Computed values

Cu1 Ni6 Os1 (space group P4/mmm) by LDA => density of electronic states g(E) within roughly 0.2 eV on either side of the Fermi level 1.266 states/eV per atom
Au1 Sb1 Sn4 (space group R-3m) by PET-MAD-S 1.6 (machine-learned potential) => E_form 0.1 eV atom⁻¹
In7 Zn5 (space group Pmm2), cell parameters taken from In₇Sn₅ by r2SCAN+SOC (remark: doubtful) => density of electronic states g(E) within roughly 0.4 eV on either side of the Fermi level 0.427 states/eV per atom
AlAu3O6 (space group C2/m), +1% uniaxial strain along [010], other dimensions held by PBEsol => strain energy 0.857 meV atom⁻¹, stress along the uniaxial loading direction (positive for tension) 2.735 GPa
ordered Y₃Sc₀.₅Ga₀.₅N₄ (space group P2/m) by r2SCAN => lattice parameter a 5.908 Å, lattice constant b 3.371 Å, c-axis lattice parameter 11.11 Å, density ρ 5.782 g/cm3, average nearest-neighbor distance 2.354 Å, lattice parameter β (conventional cell) 99.40 degrees
CaAu2GeS2Se2 (space group C2), -1.2% biaxial strain in the (100) plane by HSE06+D3 => calculated lowest direct band-gap energy E_dir 2.303 eV, reciprocal of the direction-averaged inverse hole effective mass 0.559 m_0, strain energy 1.221 meV atom⁻¹, direction-averaged in-plane stress σip (positive for tension) -0.610 GPa
Au6 Ba2 In1 (space group Fm-3m) by LDA (remark: doubtful: it includes the strain energy of another functional's geometry) => E_form -0.5 eV atom⁻¹
Co1 Mo1 Si1 (space group F-43m) by revTPSS (remark: doubtful: it includes the strain energy of another functional's geometry) => energy relative to the Pnma phase 385.0 meV atom⁻¹